Simulation summary

formula & symmetry & functional & reflectance at a wavelength of 450 nm [%] & reflectance at a wavelength of 550 nm [%] & reflectance at a wavelength of 633 nm [%] & reflectance at a wavelength of 650 nm [%] \\
\hline
CrMnRuSn & #216 & DFT-r2SCAN & 41 & 45 & 48 & 49 \\